Calculated properties

According to r2SCAN meta-GGA, P replacing Co at the coincidence-site interface joining the (001) face of B20 CoSi to the Ta-terminated (0001) face of WC-structured TaN (solute occupying an Co site 0.9 Å from the interface plane, one per 1.54 nm², surface cells matched 8:21, rotated by 0°, TaN strained -0.5% and -1.5%) (remark: not checked against measurements; an idealized interface, with no sites tried inside the TaN; r2SCAN probably overstates its magnetism; a lower, rearranged form isn't counted; the host has moments that may be an artifact; the interface was relaxed in a higher electronic state) has a segregation energy from a substitutional site in bulk CoSi (negative if bound) of -2.57 eV.